r²SCAN predicts that Zr6TiVN2 (space group Cm) has an average distance from Ti to its 2 nearest neighbors of 2.059 Å and an average distance from V to its 2 nearest neighbors of 1.979 Å.